DFT results

crystal	symmetry	theory	μ_Eu [Bohr magnetons]
LaEuRu4Si4	P4/mmm	r²SCAN	6.69